Computed values

PBEsol run on TiNbCoSi2 (I-4m2) finished: density of states N(E) averaged over approximately E_F ± 0.2 eV = 0.876 states/eV per atom, spin polarization near the Fermi level = 7.32 %, highest spin moment of any atom = 1.063 μ_B
r²SCAN-L run on BaCuAuF6 (C2, #5) (remark: doubtful: it includes the strain energy of another functional's geometry) finished: ΔH_f = -2.20 eV atom⁻¹
HSE06+D3(BJ) run on HfSnPt2Se8 (P2/m, #10) finished: calculated band-gap energy = 0.50 eV
HSE06 run on PdAuCuZn (Pmmm) finished: density of states N(E) averaged over approximately E_F ± 0.2 eV = 0.166 states/eV per atom, mean Fermi velocity ⟨v_F⟩ = 7.967 10⁵ m/s
PET-OMat-S (machine-learned potential) run on InAlPSb (P21/m, #11) finished: ΔH_f = -0.09 eV atom⁻¹
SevenNet-0 (machine-learned potential) run on CoIr3Sb4Se4 (R3) finished: lowest optical phonon frequency at Γ (imaginary shown as negative) = 59.17 cm^-1
HISS+SOC run on L12 TaRh3 (Pm-3m), +2.4% uniaxial strain along [001], other dimensions held (remark: without LO-TO splitting) finished: maximum zone-center phonon frequency (no LO-TO splitting) = 247 cm^-1
HISS run on ZnAlGaSe2STe (P1, #1) finished: lowest optical phonon frequency at Γ (imaginary shown as negative) = 79.53 cm^-1
LDA (VWN) run on BSe (boron monoselenide) (P-3m1, #164) finished: calculated minimum direct band gap = 2.898 eV
PBEsol run on Zn5S2Se2Te (R3m, #160) finished: V/N = 22.1 Å3/atom
PBEsol run on Ti2V2Ru (R-3m, #166) (remark: without LO-TO splitting) finished: maximum zone-center phonon frequency (no LO-TO splitting) = 300 cm^-1
HSEsol run on HfPd3 (Pm-3m, #221) finished: density of states N(E) averaged over approximately E_F ± 0.2 eV = 0.105 states/eV per atom
r²SCAN+rVV10 run on LiFeHf2O6 (R3, #146) (remark: doubtful) finished: conduction-band effective mass = 4.66 mₑ
PET-OMAD-S (machine-learned potential) run on Sr2AuP (R-3m, #166) finished: bulk modulus B = 34 GPa
r²SCANh run on KNa2CuO2 (I4mm, #107) finished: calculated band-gap energy = 2.91 eV
LDA run on TiGeO4 (I-4m2, #119) (remark: doubtful: it includes the strain energy of another functional's geometry) finished: ΔH_f = -2.66 eV atom⁻¹
r²SCAN+D3(BJ) run on BaSr5Si2O10 (Fmm2, #42) finished: ΔH_f = -3.25 eV atom⁻¹
PBEsol run on wurtzite AlP (P63mc) finished: elastic stiffness coefficient c44 = 36.15 GPa, frequency of the highest optical mode at Γ in the computed cell = 434.1 cm^-1, ν (Hill average) = 0.282, v_L (polycrystal) = 7.872 km/s, transverse wave speed c_T in a polycrystalline solid = 4.337 km/s, θ_D^el = 526.4 K; vs expt.: AlP (F-43m): Debye temperature = 687 K (300 K)
LDA run on V3Cu2 (I4/mmm), at 6 GPa finished: density of states N(E) averaged over approximately E_F ± 0.2 eV = 0.694 states/eV per atom
r2SCAN run on SrPbBr4 (P4/mmm, #123) finished: V/N = 33.6 Å3/atom
SevenNet-l3i5 (machine-learned potential) run on Ti2CoSi (F-43m) finished: ΔH_f = -0.40 eV atom⁻¹
LDA run on Ca2Pd3Si (R-3m, #166) finished: density of states N(E) averaged over approximately E_F ± 0.2 eV = 0.370 states/eV per atom
PBEsol run on La2Cu2SbP (P-6m2, #187), lattice parameters set to La2Pt2SbP values (remark: doubtful) finished: 300 K lattice-scattering resistivity in the basal plane = 94.14 micro-ohm cm, phonon-limited electrical resistivity ρ_c at 300 K = 161.4 micro-ohm cm, λ_e-ph = 0.808, electronic MFP λ_e (T = 300 K) = 1.498 nm
r2SCAN run on ZrW2Mo2C5 (P3m1, #156) finished: density of states N(E) averaged over approximately E_F ± 0.2 eV = 0.354 states/eV per atom